β-Ga2O3 (C2/m), vacancy of Ga, on the Ga site with 4 O neighbours at a mean 1.84 Å, net spin 2 μB at charge +1 and 1 μB at charge 0
functional: r2SCAN meta-GGA
remark: the same atoms are lower as another defect; one charge is never the lowest (negative U); the spin is unsure; the host also self-traps holes; such energies were too low in their lab check
vertical photoionization energy (hole release from charge +1): 1.84 eV

baddeleyite-type HfO₂, P_O center, most favourable atomic arrangement for each defect charge
functional: HSE06 hybrid DFT
remark: not checked against measurements
transition level above the valence band top at a hydrostatic volume change of -1.5% (+1/-1): 3.478 eV
transition level above the valence band top at a hydrostatic volume change of +1.5% (+1/-1): 3.516 eV
transition level above the valence band top at -2% biaxial strain in the (001) plane (+1/-1): 3.635 eV
transition level above the valence band top at +2% biaxial strain in the (001) plane (+1/-1): 3.405 eV
transition level above the valence band top at -1% strain under uniaxial stress along [100] (+1/-1): 3.495 eV
transition level above the valence band top at +1% strain under uniaxial stress along [100] (+1/-1): 3.491 eV

splitting of chemisorbed COOH into adsorbed CO₂ and a hydrogen adatom on Si-terminated TaSi₂(101̄2)
functional: harmonic transition-state theory on r²SCAN+rVV10//rev-vdW-DF2
remark: the same calculation in rev-vdW-DF2 missed its lab check on barriers; the surface itself rearranges
log10 of the backward rate constant in s⁻¹ (300 °C, per site at unit coverages): 5.1

a-SiO₂ (4.1 OH/nm²), WF6 adsorbed on a full inhibitor layer of (dimethylamino)trimethylsilane (bound by SiMe3(NMe2) + H* → SiC3H9* + C2H7N; 2.8 per nm²), less one molecule per cell,, in-plane cell area 1.45 nm²
functional: transition-state theory on r²SCAN+rVV10
remark: not checked against measurements; one patch of a glass that a learned potential made; the slab has a lower form; with estimated vibrations
log10 of the rate constant of molecular desorption in s⁻¹ (250 °C): 12.9

NEt3 adsorbed on 4H-SiC(0001), with one OH on each top Si atom, undissociated, 1.02 molecules/nm²
functional: r²SCAN+rVV10
remark: an idealized termination
net Bader charge on the adsorbate: 0.06 e
vacuum level shift on adsorption: -0.52 eV

gas-phase dissociation Cu(acac)2 → Cu(acac) + acac, acac: acetylacetonato
functional: B2GP-PLYP-D3(BJ)//ωB97X-D3(BJ)
remark: not checked against measurements
bond dissociation energy at 0 K: 2.63 eV

one S atom on free-standing graphene with a six-atom hole (one ring) whose 6 rim atoms are replaced by N, where it lands
functional: rev-vdW-DF2 on r²SCAN+rVV10 geometries
remark: the spin state depends on the k-mesh
net spin moment: 1.52 μB

cyclo[CCH2CH2CHCHCH2CH2CH] adsorbed on Ir(111) precovered with 3.9 O per nm², slab cell with a surface area of 1.03 nm²
functional: rev-vdW-DF2
shortest bond from adsorbate C to surface Ir: 2.07 Å
longest C-C bond length within the adsorbate: 1.55 Å

unsupported 5-cation-layer (111) slab cleaved from ferroelectric o-Hf₀.₅Zr₀.₅O₂ (Pca21), polar axis c, Hf and Zr in alternate planes, at -3% biaxial strain, with 1 × (OH⁻ added on the positive face and H⁺ added on the negative face) per 43 Å² cell
functional: r²SCAN on r²SCAN+rVV10 geometries
remark: not checked against measurements
surface energy (mean of both faces, relative to the equally strained crystal and free H2O at 0 K): 0.81 J/m²
energy relative to the bulk monoclinic (P21/c) phase without strain and free H2O at 0 K: 364.2 meV per cation
energy of the equally strained crystal that it was cut from relative to the bulk monoclinic (P21/c) phase without strain: 148.9 meV per cation

clean Co(0001), surface Co atom (bonded to 9 Co, and to F of the adsorbate; 0.2 Å above the adsorbate-free surface's top heavy atom; one of 6 alike) beside reacted MoF6 (split into F5Mo (on Co) and F (on Co)), 1.19 nm⁻² coverage
functional: RPBE ΔSCF on r²SCAN+rVV10 geometries
remark: its lab check passed, but had no case like this; its calibration, in a metal, may not carry over; other products may be lower; about the mean of a spin-split line
core-level Co 2p3/2 binding energy (from the Fermi level, calibrated to one measured line): 778.06 eV

HF₂⁻-mediated Si–O bond scission in the SiO₂ model cluster Si(OH)₃-OSiH₃ in water, 1 further explicit water, etchant at 1 mol/L, associative path
functional: ωB97M-V/C-PCM//B3LYP-D4
remark: this method missed its lab check; with so few waters the separated reactants lie too high, so the etchant seems too reactive
Gibbs energy of the reactant complex relative to the separated reactants (25 °C): 5.0 kJ/mol
Gibbs energy of the first transition state relative to the separated reactants (Si-F forms, 25 °C): 36.6 kJ/mol
Gibbs energy of the intermediate relative to the separated reactants (adduct, 25 °C): 23.6 kJ/mol
Gibbs energy of the second transition state relative to the separated reactants (Si-O breaks and H transfer, 25 °C): 41.2 kJ/mol
Gibbs energy of the product complex relative to the separated reactants (25 °C): 9.2 kJ/mol

ZrO₂:(Sc,F) in the polar Pca2₁ phase, 6.25% cation-site Sc and 3.12% anion-site F, mechanically free, single SQS configuration Zr₃₀Sc₂O₆₂F₂, uniform polarization flip, spacer layers turn polar and polar layers turn into spacers
functional: r2SCAN meta-GGA
remark: not checked against measurements
energy of the reversed state relative to the start, with the dopants left in place: 33.2 meV per formula unit
spontaneous polarization (half the charge switched along c): 49.4 μC/cm²

CuAl (C2/m), Cu vacancy, cell with β = 125°
functional: RPBE + transition-state theory with r²SCAN vibrations
remark: the same calculation in r2SCAN missed its lab check on diffusion in compounds
log10 of the defect's own diffusion coefficient in cm²/s at 300 °C (along a): -10.6

CH₃N(CH₃)CH₂C(CH₃)O adspecies on the Al termination of CuAl₂(001) (theta phase)
functional: detailed balance with unit sticking on optB88-vdW//rev-vdW-DF2
remark: the same calculation in rev-vdW-DF2 missed its lab check on binding energies
log10 of the desorption rate constant in s⁻¹ (200 °C): -11.5
log10 of the desorption rate constant in s⁻¹ (300 °C): -6.0
log10 of the desorption rate constant in s⁻¹ (400 °C): -2.1

intermetallic Ni₃Al₄ (Ia3̄d)
functional: rev-vdW-DF2
formation energy: -0.64 eV per atom

wurtzite-structure AlN containing 2.08 at.% lithium and 4.17 at.% silicon relative to total cations, zero stress, one Al₄₅Si₂LiN₄₈ special quasirandom structure (SQS)
functional: r²SCAN+rVV10
remark: this method missed its lab check
electromechanical coupling kt²: 7.0 %